Calculations on a sheet of SnZnSSe with r2SCAN+rVV10 (remark: doubtful) yield an IP of 5.8 eV.
With r2SCAN+SOC, we obtain for Cᵢ (q = 0) in Pd₅AuIn₆ (space group P2/m) (24-atom host supercell) a DOS within ~0.4 eV of E_F of 0.271 states/eV per atom.